Simulation summary

With PBEsol ΔSCF on r²SCAN+rVV10 geometries, we obtain for a surface Pd atom (bonded to H and 9 Pd, and to Cl of the adsorbate; 0.1 Å above the adsorbate-free surface's top heavy atom) beside reacted HCl (split into Cl (on Pd) and H (on Pd)) on pristine palladium (111) substrate (adsorption density 0.95 nm⁻²) (remark: other products may be lower) a Pd 3d5/2 core-level binding energy (CLBE, Fermi-level reference, aligned to one measured peak) of 335.08 eV and a binding energy offset of the palladium 3d5/2 photoemission peak from the substrate's own peak of -0.01 eV.